Simulation summary

| compound | method | remark | result |
|---|---|---|---|
| tetragonal Hf3Te2(001)/trigonal Ag2BaS2(0001) stack | r2SCAN+rVV10 | this method failed a lab check: work of separation | interfacial work of separation 0.55 J m-2 |
| tetragonal Ba2OTe(001)/hexagonal MgTe(10-10) stack | r2SCAN+rVV10 | - | interfacial work of separation 0.39 J m-2; minimum distance across the interface d_min 2.92 Å; interface dipole barrier -1.50 eV |